DFT results

crystal; space group; case; theory; Fe site moment, m(Fe) [Bohr magnetons]
titanium monosilicide; Pnma; Fe_Si; RPBE on r²SCAN geometries; 1.41